Computed values

With r²SCAN+rVV10 shifted to the HSE06 gap, we obtain for RbBaUSe4 (space group I4mm) a refractive index at 589 nm (across c) of 3.67 and a refractive index at 589 nm (along c) of 2.85.

With r²SCAN+U shifted to the HSE06 gap, we obtain for NaCeSn2Br8 (space group P2/m) a refractive index at 589 nm (at 35° from a) of 2.01, a refractive index at 589 nm (along b) of 2.03 and a refractive index at 589 nm (at 36° from c) of 2.04.

With r²SCAN+rVV10 shifted to the HSE06 gap, we obtain for TlLuGeS3 (space group P21/m) a refractive index at 589 nm (perpendicular to the ab plane) of 2.86, a refractive index at 589 nm (along a) of 3.05 and a refractive index at 589 nm (along b) of 3.54.

With r²SCAN shifted to the HSE06 gap, we obtain for ErYO2Te (space group P21/m) a refractive index at 589 nm (perpendicular to the bc plane) of 2.41, a refractive index at 589 nm (along b) of 2.47 and a refractive index at 589 nm (along c) of 2.59.